{"compound": "BaMoAsO6", "space_group": "P312", "method": "r2SCAN+U", "energy separation to the next valence band of the same spin [eV]": 1.44}